At the RPBE-D3//r²SCAN+rVV10 level, MeOH adsorbed on GaN(0001), with three Cl for every four top Ga atoms (coverage 0.95 per nm², reacted: its O on 1 Ga, Cl came loose from the slab, and in the surface 6 Ga-Cl bonds opened and 2 Ga-Cl bonds formed) (remark: not checked against measurements; the slab has an unscreened polarization field; other products may be lower) shows a reactive adsorption energy from the gas (negative if exothermic) of -0.49 eV.
According to rev-vdW-DF2, (CH3)3SiCl adsorbed on the clean TiC(100) surface (coverage 0.82 per nm², reacted: split into SiC3H9 (on C) and Cl (on Ti), 1 Si-Cl bond opened) (remark: the same calculation in r2SCAN+rVV10 missed its lab check; other products may be lower) has a reactive adsorption energy from the gas (negative if exothermic) of -1.16 eV.
At the RPBE-D3//r²SCAN+rVV10 level, SF6 on an initially clean (111) surface of Cu2O (coverage 0.81 per nm², reacted: split into SF3 (unbound) and 3 × F (on Cu), 3 S-F bonds opened) (remark: not checked against measurements; other products may be lower) shows a reactive adsorption energy from the gas (negative if exothermic) of -2.53 eV.
According to HSE06-D3//r²SCAN+rVV10, Hf(NMe2)4 adsorbed on GaAs(110), with one OH on each top Ga and one H on each top As (coverage 0.74 per nm², reacted: HfC8H26N4 (with H2 from the surface, on O)) (remark: not checked against measurements; the surface is metastable, as it has a lower form; other products may be lower) has a reactive adsorption energy from the gas (negative if exothermic) of -4.12 eV.
According to r²SCAN+rVV10, SiH2(NEt2)2 adsorbed on fluorinated bixbyite In2O3(111), with 3.4 bridging F per nm² (coverage 0.56 per nm², reacted: its Si on 1 O, rearranged, and in the adsorbate 1 Si-H bond opened and 1 N-H bond formed) (remark: not checked against measurements; electrons probably enter the slab's conduction band, so it's sensitive to the cell and method; other products may be lower) has a reactive adsorption energy from the gas (negative if exothermic) of -2.60 eV.
At the r²SCAN+rVV10 level, NF3 adsorbed on the clean La2O3(0001) surface of the hexagonal phase (coverage 0.83 per nm², reacted: split into NO (with O from the surface, on La and O) and 3 × F (on La), 3 F-N bonds opened) (remark: not checked against measurements; other products may be lower) shows a reactive adsorption energy from the gas (negative if exothermic) of -6.75 eV.
At the r²SCAN+rVV10 level, XeF2 on an initially clean (110) surface of In0.5Ga0.5As (coverage 0.69 per nm², reacted: split into Xe (unbound), F (on Ga) and F (on As), 2 Xe-F bonds opened) (remark: this method missed its lab check; the alloy is an ordered stand-in; other products may be lower) shows a reactive adsorption energy from the gas (negative if exothermic) of -5.05 eV.
According to RPBE-D3//r²SCAN+rVV10, an otherwise bare GaP(110) slab with adsorbed InMe3 (coverage 0.80 per nm², reacted: split into InC2H6 (on P) and CH3 (on Ga), 1 In-C bond opened) (remark: the same calculation in r2SCAN+rVV10 missed its lab check; other products may be lower) has a reactive adsorption energy from the gas (negative if exothermic) of -1.61 eV.
At the RPBE-D3//r²SCAN+rVV10 level, SiH2I2 on an initially clean (10-10) surface of AlN (coverage 1.08 per nm², reacted: split into SiH2I (on Al and N) and I (on Al), 1 I-Si bond opened) (remark: not checked against measurements; other products may be lower) shows a reactive adsorption energy from the gas (negative if exothermic) of -3.72 eV.
According to r²SCAN+rVV10, trifluoroacetylacetone (enol) adsorbed on bare monoclinic HfO2(-111) (coverage 0.76 per nm², reacted: split into C5H4O2F3 (on Hf) and H (on O), 1 O-H bond opened) (remark: not checked against measurements; other products may be lower) has a reactive adsorption energy from the gas (negative if exothermic) of -3.08 eV.
According to r²SCAN+rVV10, dicobalt hexacarbonyl tert-butylacetylene adsorbed on bare β-Si3N4(0001) (coverage 0.67 per nm², reacted: split into Co2C12H9O6 (on N and Si) and H (on N), 1 C-H bond opened) (remark: not checked against measurements; the surface is metastable, as it has a lower form; other products may be lower) has a reactive adsorption energy from the gas (negative if exothermic) of -7.51 eV.
According to ωB97M-V//r²SCAN+rVV10, hexafluoroacetylacetone (enol) adsorbed on Ge(100)-(2×1), with one OH and one H on each dimer, and every OH on the same side of the row (coverage 0.78 per nm², reacted: C5H3O3F6 (with OH from the surface, on Ge)) (remark: not checked against measurements; other products may be lower) has a reactive adsorption energy from the gas (negative if exothermic) of -1.08 eV.
At the rev-vdW-DF2 level, N2O/TiN(111) (Ti-terminated, clean) (coverage 1.08 per nm², reacted: split into N2 (on Ti) and O (on Ti), 1 N-O bond opened) (remark: the same calculation in r2SCAN+rVV10 missed its lab check; other products may be lower) shows a reactive adsorption energy from the gas (negative if exothermic) of -9.23 eV.
According to rev-vdW-DF2//r²SCAN+rVV10, Si2Cl6* on rutile SnO2(110) fluorinated with 4.7 on-top and 4.7 bridging F per nm² (coverage 0.78 per nm², reacted: split into SiCl4 (unbound) and SiF2Cl2 (with F2 from the surface, unbound), 1 Si-Si and 1 Si-Cl bonds opened and 1 Si-Cl bond formed) (remark: not checked against measurements; electrons probably enter the slab's conduction band, so it's sensitive to the cell and method; depends on the slab's thickness; other products may be lower) has a reactive adsorption energy from the gas (negative if exothermic) of -2.94 eV.
At the RPBE-D3//r²SCAN+rVV10 level, HBr on fluorinated wurtzite ZnO(0001) (5.6 bridging F/nm²) (coverage 0.92 per nm², reacted: split into Br (on Zn) and H (on O), 1 Br-H bond opened) (remark: not checked against measurements; the slab has an unscreened polarization field) shows a reactive adsorption energy from the gas (negative if exothermic) of -1.39 eV.
At the HSE06-D3//r²SCAN+rVV10 level, Br2 adsorbed on bare monoclinic ZrO2(-111) (coverage 0.75 per nm², reacted: split into Br (on Zr) and Br (on O and Zr), 1 Br-Br bond opened) (remark: not checked against measurements; other products may be lower) shows a reactive adsorption energy from the gas (negative if exothermic) of -1.23 eV.
At the HSE06-D3//r²SCAN+rVV10 level, OH adsorbed on α-cristobalite SiO2(101) with 4.9 Si-H per nm² (coverage 0.61 per nm², reacted: its O on 1 Si, H came loose from the slab, and in the surface 1 Si-H bond opened) (remark: not checked against measurements; other products may be lower) shows a reactive adsorption energy from the gas (negative if exothermic) of -1.73 eV.
According to r²SCAN+rVV10, the trimethylsilane molecule on a clean Ni(111) surface (coverage 1.20 per nm², reacted: split into SiC3H9 (on Ni) and H (on Ni), 1 Si-H bond opened) (remark: this method missed its lab check; other products may be lower) has a reactive adsorption energy from the gas (negative if exothermic) of -1.64 eV.
According to rev-vdW-DF2, Cl2 adsorbed on bare Cu(100) (coverage 0.99 per nm², reacted: split into 2 × Cl (on Cu), 1 Cl-Cl bond opened) (remark: the same calculation in r2SCAN+rVV10 missed its lab check) has a reactive adsorption energy from the gas (negative if exothermic) of -4.31 eV.
According to rev-vdW-DF2//r²SCAN+rVV10, RuO4 on Si(110) whose top Si atoms each carry one H (coverage 0.80 per nm², reacted: split into RuO3H (with H from the surface, on Si) and O (on Si), 1 Ru-O bond opened) (remark: not checked against measurements; other products may be lower) has a reactive adsorption energy from the gas (negative if exothermic) of -5.04 eV.
According to r²SCAN+rVV10, SiH2Cl2 adsorbed on bare Re(0001) (coverage 0.95 per nm², reacted: split into SiH2Cl (on Re) and Cl (on Re), 1 Si-Cl bond opened) (remark: this method missed its lab check; other products may be lower) has a reactive adsorption energy from the gas (negative if exothermic) of -3.23 eV.
At the r²SCAN+rVV10 level, Zr(NMe2)4 adsorbed on clean Ti(0001) (coverage 0.84 per nm², reacted: split into ZrC8H23N4 (on Ti) and H (on Ti), 2 C-H bonds opened and 1 Zr-H bond formed) (remark: this method missed its lab check; the slab's magnetism is unchecked; the slab's magnetism is probably much exaggerated; other products may be lower) shows a reactive adsorption energy from the gas (negative if exothermic) of -5.45 eV.
At the RPBE level, NO adsorbed on bare θ-TaN(0001), ending in Ta (coverage 1.12 per nm², reacted: split into N (on Ta) and O (on Ta), 1 N-O bond opened) (remark: the same calculation in r2SCAN+rVV10 missed its lab check; the surface is metastable, as it has a lower form; other products may be lower) shows a reactive adsorption energy from the gas (negative if exothermic) of -8.19 eV.
At the RPBE-D3//r²SCAN+rVV10 level, XeF2 on an initially clean (100) surface of MgO (coverage 0.71 per nm², reacted: split into Xe (unbound) and 2 × F (on Mg), 2 Xe-F bonds opened) (remark: not checked against measurements; other products may be lower) shows a reactive adsorption energy from the gas (negative if exothermic) of -0.98 eV.
At the rev-vdW-DF2//r²SCAN+rVV10 level, SiHMe3 adsorbed on bare rutile TiO2(110) (coverage 0.87 per nm², reacted: split into SiC3H9 (on O) and OH (with O from the surface, unbound), 1 Si-H bond opened) (remark: not checked against measurements; electrons probably enter the slab's conduction band, so it's sensitive to the cell and method; depends on the slab's thickness; other products may be lower) shows a reactive adsorption energy from the gas (negative if exothermic) of -1.07 eV.
At the RPBE-D3//r²SCAN+rVV10 level, NF3/hydroxylated β-Ga2O3(010) with terminal and bridging OH coverages of 5.8 and 5.8 nm⁻² respectively (coverage 0.73 per nm², reacted: split into NOF (with O from the surface, unbound) and 2 × F (on Ga), 2 F-N bonds opened) (remark: not checked against measurements; other products may be lower) shows a reactive adsorption energy from the gas (negative if exothermic) of -4.24 eV.
At the rev-vdW-DF2 level, SF6(ads) on clean Al(111) (coverage 0.91 per nm², reacted: split into SF3 (unbound) and 3 × F (on Al), 3 S-F bonds opened) (remark: the same calculation in r2SCAN+rVV10 missed its lab check; other products may be lower) shows a reactive adsorption energy from the gas (negative if exothermic) of -5.33 eV.
At the RPBE-D3//r²SCAN+rVV10 level, SF6 on Si0.5Ge0.5(100) with mixed Si–Ge dimers, OH on the Si end and H on the Ge end, on alternate sides of the row (coverage 0.82 per nm², reacted: split into SF4 (unbound) and 2 × F (on Si), 2 S-F bonds opened) (remark: not checked against measurements; one random arrangement of the alloy; other products may be lower) shows a reactive adsorption energy from the gas (negative if exothermic) of -3.46 eV.
At the r²SCAN+rVV10 level, SiH2(NEt2)2 adsorbed on W(110), with half a layer of O in threefold hollows (2×1) (coverage 0.59 per nm², reacted: split into SiC8H21N2 (on W) and H (on W), 1 Si-H bond opened) (remark: not checked against measurements; other products may be lower) shows a reactive adsorption energy from the gas (negative if exothermic) of -2.27 eV.
According to rev-vdW-DF2, O3(ads) on clean Ru(10-10) (coverage 1.09 per nm², reacted: split into 3 × O (on Ru), 2 O-O bonds opened) (remark: the same calculation in r2SCAN+rVV10 missed its lab check; other products may be lower) has a reactive adsorption energy from the gas (negative if exothermic) of -9.93 eV.